Simulation summary

According to r2SCAN, BrH₄I₃Sr₄ [No. 99] has an electronic part of the relative permittivity at the r²SCAN level of 3.96.
At the r2SCAN level, 2H-I₂Pb shows an electronic part of the relative permittivity at the r²SCAN level of 5.66. In the lab, I2Pb (P-3m1) shows an electronic permittivity of 6.1 (2H, in the basal plane).
At the r2SCAN level, F₃KSr [No. 161] shows an electronic part of the relative permittivity at the r²SCAN level of 1.95.
At the r2SCAN level, BaBr₆RbSc [No. 4] shows an electronic part of the relative permittivity at the r²SCAN level of 3.34.
At the r2SCAN level, Ag₃NaO₂ [No. 72] shows an electronic part of the relative permittivity at the r²SCAN level of 5.92.
At the r2SCAN level, yavapaiite-type BaGeO₈P₂ [No. 12] shows an electronic part of the relative permittivity at the r²SCAN level of 2.82.
According to r2SCAN, Nb₂O₅ [No. 55] has an electronic part of the relative permittivity at the r²SCAN level of 6.22.
At the r2SCAN level, O₆TeZn₃ [No. 146] shows an electronic part of the relative permittivity at the r²SCAN level of 4.24.
At the r2SCAN level, antiperovskite AsMg₃N shows an electronic part of the relative permittivity at the r²SCAN level of 8.62.
According to r2SCAN, IO₃Rb [No. 9] has an electronic part of the relative permittivity at the r²SCAN level of 2.84.
At the r2SCAN level, SSe₃SnSr₂ [No. 40] shows an electronic part of the relative permittivity at the r²SCAN level of 5.42.
According to r2SCAN, GaSe₂Zn [No. 156] has an electronic part of the relative permittivity at the r²SCAN level of 6.55.